{"compound": "vacancy-compensated Eu-doped Pca2₁ ZrO2, Eu on 12.5% of cation sites and vacancies on 3.12% of O sites", "system": "stress-free, Zr28Eu4O62 SQS supercell, one configuration", "method": "HSE06 hybrid DFT", "remark": "a more distorted form of the stress-free polar phase is lower", "mean static permittivity (at fixed strain)": 26.1, "static permittivity along the long axis a (at fixed strain)": 20.8, "static permittivity along b (at fixed strain)": 26.3, "static permittivity along the polar axis c (at fixed strain)": 31.3}
{"compound": "Al3O3N with an amorphous structure", "system": "one triplet O2 molecule, at the bottleneck of one simulation cell, centered 1.4 Å from the nearest atom of the unperturbed glass, shortest guest–host contact O···Al 2.03 Å", "method": "r²SCAN+rVV10", "remark": "not checked against measurements; a learned potential made the glass; bonds of the glass change; the search can miss sites where the gas takes an electron or reacts; for the intact gas, which may also react with the glass; the gas reacts beyond the saddle; the gas is partly an ion, which semilocal DFT favours; some of the gas's spin passes to the glass; another electronic state may be lower", "barrier to diffusion (highest point of the easiest path through the glass, relative to the lowest site) [eV]": 3.08}
{"compound": "gaseous GaMe2(NSi2H6)", "system": "name: (disilylamido)dimethylgallium", "method": "binary-encounter-Bethe (BEB) theory on G0W0 levels//ωB97X-D3(BJ)", "remark": "not checked against measurements", "total electron-impact ionization cross section at 10 eV [Å²]": 0.0330, "total electron-impact ionization cross section at 12 eV [Å²]": 0.629, "total electron-impact ionization cross section at 15 eV [Å²]": 3.02, "total electron-impact ionization cross section at 20 eV [Å²]": 8.05, "total electron-impact ionization cross section at 30 eV [Å²]": 14.7, "total electron-impact ionization cross section at 50 eV [Å²]": 19.6}
{"compound": "α-cristobalite SiO2(101) with 4.9 single silanols per nm²", "system": "band of the O-H stretch of weakly hydrogen-bonded OH bonded to Si (the 3rd highest in wavenumber of 3 such; one mode per cell) at the reacting site after the step O-H* + HfCp2Cl2 → O-Hf(C5H5)2Cl* + HCl, 1.6 nm² cell", "method": "r²SCAN+rVV10", "remark": "the product may have lower forms", "mean length of the stretching bonds [Å]": 0.968, "Cartesian force constant between the bond's two atoms (along the bond) [eV/Å²]": 46.4, "hydrogen-bond length from H to Cl [Å]": 2.39}
{"compound": "F-43m 3C-SiC with Se impurities filling 3.12% of the C sites (N_Se = 1.5×10²¹ cm⁻³)", "system": "without spin-orbit coupling, periodic arrangement of neutral dopant atoms, undoped bulk r2SCAN cell dimensions", "method": "r2SCAN meta-GGA", "remark": "not checked against measurements", "dopant scattering potential for electrons (rms matrix element times cell volume, between states 1.44 Å⁻¹ apart and 0.00 eV from the band edge) [eV Å³]": 150}
{"compound": "β-Ga2O3", "space_group": "C2/m", "system": "C on O's site next to a vacancy of O, on the O site with 4 Ga neighbours at a mean 2.01 Å and the O site with 3 Ga neighbours at a mean 1.87 Å, net spin 1 μB at charge -1 and 0 μB at charge -2, in a metastable form at charge -1", "method": "r2SCAN meta-GGA", "remark": "one charge is never the lowest (negative U); the carrier changes its orbital on the way; the host also self-traps holes; from an extrapolated curve; such barriers missed their lab check, and real ones can be far lower", "classical capture barrier from the configuration-coordinate curves (hole capture at charge -2) [eV]": 0.53}
{"compound": "In-Ga-Zn oxide (amorphous, 2:3:1 metal atomic ratio)", "system": "O atom (bonded to 1 In and 2 Ga; 2.96 Å from the defect) at interstitial H (charge -1; as a hydroxyl; nearest metals Ga at 2.4 Å, Ga at 2.8 Å, Zn at 2.8 Å, In at 2.9 Å and In at 3.1 Å)", "method": "r2SCAN meta-GGA", "remark": "such values missed their lab check; a learned potential made the glass; it may ionize in a larger cell; metals trap two of the electrons, and in HSE06 such forms are almost never as stable as charge +1; includes a lasting rearrangement of the glass", "quadrupole coupling C_Q of ¹⁷O [MHz]": 5.99, "field-gradient asymmetry η": 0.21}
{"compound": "wurtzite AlN", "system": "Ca incorporated on the Al sublattice adjacent to a H interstitial defect, charge +1, spin 1/2, about C1 symmetry, nucleus: N with 4 Al at 1.86 to 1.90 Å, 2.8 Å from the atom with the most spin", "method": "r²SCAN on HSE06 geometries", "quadrupole coupling eQVzz/h of ¹⁴N [MHz]": -0.12, "net spin on the atom (in its Voronoi cell) [electrons]": 0.065}